AuAl (P21/m), stoichiometric crystal, cell with β = 92°
functional: r2SCAN + transition-state theory with r2SCAN vibrations
remark: this method missed its lab check on diffusion in compounds; a lower path may exist
diffusion activation energy Q in the b direction at 300 °C for net transport of entire formula units (not tracer diffusion): 1.66 eV
log10 of the mass-transport (not tracer) diffusion coefficient of whole formula units in cm²/s at 100 °C along the b axis: -23.9
log10 of the mass-transport (not tracer) diffusion coefficient of whole formula units in cm²/s at 300 °C along the b axis: -16.1
log10 of the mass-transport (not tracer) diffusion coefficient of whole formula units in cm²/s at 400 °C along the b axis: -13.9
pre-exponential factor of the net-transport (non-tracer) diffusion coefficient of whole formula units along the b axis: 0.03 cm²/s
activation volume of the effective mass-transport diffusion coefficient of complete formula units, non-tracer, ∥ b: 0.86 atomic volumes